{"compound": "HF₂⁻-induced rupture of the Ge–Ge bond in the model germanium cluster GeH₂(GeH₃)-GeH₃ in water with NH₄⁺ present", "system": "3 extra explicit H2O, [preassociated etchant] = 1 M, direct route, no adduct", "method": "ωB97M-V/SMD//B3LYP-D4", "remark": "this method missed its lab check; no saddle was found, so a constrained structure stands in for it", "electronic energy of the first transition state relative to the separated reactants (Ge-F forms, Ge-Ge breaks and H transfer) [kJ/mol]": 108.2, "relative electronic energy of TS2 (Ge–F bond forming, separated reactants = 0) [kJ mol⁻¹]": 112.0}